Simulation summary

crystal; space group; system; functional; remark; result
Pt3Al; P4/mbm; r2SCAN structure; GGA-PBEsol; -; "ρ₀λ product along a (constant mean free path approximation) 13.0 ×10⁻¹⁶ Ω m²; resistivity–mean free path product for transport along c, constant-λ approximation 19.2 ×10⁻¹⁶ Ω m²; product of bulk resistivity and electron mean free path ρ0λ (constant λ, conductivity averaged over directions) 14.5 ×10⁻¹⁶ Ω m²"
La1 Zn5; P6/mmm, No. 191; structure optimized with r2SCAN; GGA-PBEsol; -; "ρ₀λ product along a (constant mean free path approximation) 19.9 ×10⁻¹⁶ Ω m²; resistivity–mean free path product for transport along c, constant-λ approximation 12.8 ×10⁻¹⁶ Ω m²; product of bulk resistivity and electron mean free path ρ0λ (constant λ, conductivity averaged over directions) 16.8 ×10⁻¹⁶ Ω m²"
S6 Sn1 Ta3; P63/mcm, No. 193; structure optimized with r2SCAN; r2SCAN meta-GGA; -; "ρ₀λ product along a (constant mean free path approximation) 25.9 ×10⁻¹⁶ Ω m²; resistivity–mean free path product for transport along c, constant-λ approximation 438 ×10⁻¹⁶ Ω m²; product of bulk resistivity and electron mean free path ρ0λ (constant λ, conductivity averaged over directions) 37.7 ×10⁻¹⁶ Ω m²"
LaRh2Si2; I4/mmm; r2SCAN structure; LAK; -; "ρ₀λ product along a (constant mean free path approximation) 20.6 ×10⁻¹⁶ Ω m²; resistivity–mean free path product for transport along c, constant-λ approximation 11.3 ×10⁻¹⁶ Ω m²; product of bulk resistivity and electron mean free path ρ0λ (constant λ, conductivity averaged over directions) 16.2 ×10⁻¹⁶ Ω m²"
Pd2 Tl1; Pnma, No. 62; DFT-r2SCAN optimised structure, b0 < a0 < c0; r2SCAN+SOC; -; "ρ₀λ product along a (constant mean free path approximation) 33.0 ×10⁻¹⁶ Ω m²; ρλ along the b axis at constant λ 13.0 ×10⁻¹⁶ Ω m²; resistivity–mean free path product for transport along c, constant-λ approximation 10.9 ×10⁻¹⁶ Ω m²; product of bulk resistivity and electron mean free path ρ0λ (constant λ, conductivity averaged over directions) 15.1 ×10⁻¹⁶ Ω m²"
Rh; Fm-3m; -; GGA-PBEsol; not checked against measurements; resistivity–mean free path product, constant-λ approximation 3.22 ×10⁻¹⁶ Ω m²
B20 PdGa; -; structure optimized with r2SCAN; r2SCAN+SOC; -; resistivity–mean free path product, constant-λ approximation 16.3 ×10⁻¹⁶ Ω m²
Ba3Cd2Sb4; C2/m; r2SCAN structure, axes b < c < a; LAK; "without dispersion, so weakly bound layers or chains may lie too far apart; its Fermi surface is small, so slight doping could change this greatly"; product of bulk resistivity and electron mean free path ρ0λ (constant λ, conductivity averaged over directions) 212 ×10⁻¹⁶ Ω m²
ZrAu3; Pmmn; with the a axis shorter than b; GGA-PBEsol; not checked against measurements; "ρ₀λ product along a (constant mean free path approximation) 17.3 ×10⁻¹⁶ Ω m²; ρλ along the b axis at constant λ 9.13 ×10⁻¹⁶ Ω m²; resistivity–mean free path product for transport along c, constant-λ approximation 20.5 ×10⁻¹⁶ Ω m²; product of bulk resistivity and electron mean free path, averaged over current directions, with constant mean free path 13.9 ×10⁻¹⁶ Ω m²"
La4 Sb3; I-43d, No. 220; structure optimized with r2SCAN; LAK; without dispersion, so weakly bound layers or chains may lie too far apart; resistivity–mean free path product, constant-λ approximation 25.6 ×10⁻¹⁶ Ω m²
Ag; Fm-3m, No. 225; -; LAK; not checked against measurements; resistivity–mean free path product, constant-λ approximation 8.51 ×10⁻¹⁶ Ω m²
Mo2RuB2; Pnnm; r2SCAN structure, axes c < a < b; HSE06 hybrid DFT; -; "ρ₀λ product along a (constant mean free path approximation) 22.0 ×10⁻¹⁶ Ω m²; ρλ along the b axis at constant λ 11.9 ×10⁻¹⁶ Ω m²; resistivity–mean free path product for transport along c, constant-λ approximation 8.79 ×10⁻¹⁶ Ω m²; product of bulk resistivity and electron mean free path ρ0λ (constant λ, conductivity averaged over directions) 12.3 ×10⁻¹⁶ Ω m²"